Computed values

P<sub>2</sub>Cl<sub>5</sub>OF [No. 2] was studied in r²SCAN+D4, where its computed bandgap equals 4.40 eV.